{"formula": "orthorhombic perovskite bismuth indate", "sg": "Pna2_1, no. 33", "case": "(010) in-plane biaxial strain of +1%", "xc": "v2-sregTM", "calculated E_gap [eV]": 3.20}